Computed values

At the r²SCAN level, electron self-trapping in roquesite (CuInS₂) (remark: no self-trapped carrier was found) shows a trapping energy of 0.00 eV.

At the r²SCAN level, electron self-trapping in cubic pyrochlore Y₂Ge₂O₇ (remark: no self-trapped carrier was found) shows a trapping energy of 0.00 eV.